Computed values

| compound | case | theory | Al-Sb Wiberg bond order (bond to the leaving group) | central Al atomic charge (IAO) [e] | IAO charge q(Sb) of the leaving atom [e] |
|---|---|---|---|---|---|
| reaction intermediate for cleavage of the Al–Sb bond in AlCl₂(H₂O)-SbH₂ (AlSb cluster model) by H₃PO₄ in aqueous solution | 3 further explicit waters, etchant at 1 mol/L, a path on which the metal first binds the new group; at this point: with the bond whole and a new group other than water on the metal | ωB97M-V/SMD//B3LYP-D4 | 0.91 | 0.89 | -0.02 |